Compound; System; Method; Remark; Energy of molecular adsorption, with negative values meaning bound [eV]
model SiOCH: methylated a-SiO₂, 2.8 Si-CH₃ nm⁻², 1.4 OH nm⁻²; "RuO4 adsorbed on a full inhibitor layer of butyltrihydroxysilane (bound by Si(nBu)(OH)3 → SiC4H11O3* + H*; 2.8 per nm²), cell footprint 1.45 nm²"; rev-vdW-DF2//r2SCAN+rVV10; "not checked against measurements; one patch of a glass that a learned potential made; the slab may have a lower form"; -0.42